* K4ZnSb2 [R-3m], -2% biaxial strain in the (10-10) plane: DD-RSH-CAM calculated smallest direct gap 2.063 eV
* Rb2HOBr [P21/m, no. 11]: rev-vdW-DF2 calculated smallest direct gap 3.347 eV
* zinc-blende GaN [F-43m, no. 216], +1.2% biaxial strain in the (110) plane: HSE12s calculated smallest direct gap 3.006 eV; vs lab value: unstrained GaN (cubic, F-43m): band gap 3.3 eV
* BiTeF [P3m1, no. 156], +0.8% uniaxial strain along [11-20]: HSE06+D3 calculated smallest direct gap 1.777 eV, elastic strain energy 0.108 meV/atom, stress along the uniaxial loading direction (positive for tension) 0.300 GPa
* CdMg3Se4 [R-3m]: HSE06 hybrid DFT calculated smallest direct gap 2.313 eV
* AlB3As4 [R3m, no. 160], at 10 GPa: HSE06 hybrid DFT (remark: doubtful) calculated smallest direct gap 1.854 eV
* cesium sodium osmium oxide (CsNaOsO4) [I-4, no. 82]: DSH calculated smallest direct gap 5.165 eV
* AlB2N3 [Imm2, no. 44], +1% biaxial strain in the (010) plane: DFT-LDA calculated smallest direct gap 3.353 eV